aluminum on the indium site with added fluorine near the interface of a-HfO2 on a-In2O3, within non-crystalline In2O3, 3.0 Å from interface no. 1; HISS (remark: one site in one model; a metastable level in HSE06; includes a wider rearrangement of the stack; the same calculation in HSE06 missed its lab check); thermodynamic transition level ε(0/-1) relative to the valence band maximum of amorphous In2O3 1.33 eV